{"formula": "Si(100)-(2×1), with one F on each dimer atom", "case": "Cl atom (bonded to Al; Cl-Al 2.12 Å; one of 2 alike) of intact adsorbed AlCl3, coverage 0.85 per nm²", "xc": "r2SCAN on r2SCAN+rVV10 geometries", "remark": "at best metastable, as a reacted form is lower", "initial-state Bader charge of Cl (no core hole) [e]": -0.78, "Cl Bader charge (core-hole state, incl. hole charge) [e]": 0.00, "core-hole-induced increase in the adsorbate's Bader electron count (overestimates CT)": 0.13}
{"formula": "cubic CoSi", "sg": "P2₁3", "case": "Clᵢ migration, highest saddle point for 3D diffusion, Cl coordinated by 2 Co and 3 Si, host Co displaced from lattice sites", "xc": "r2SCAN meta-GGA", "net Bader charge of chlorine [e]": -1.02, "Cl Bader volume [Å3]": 13.1}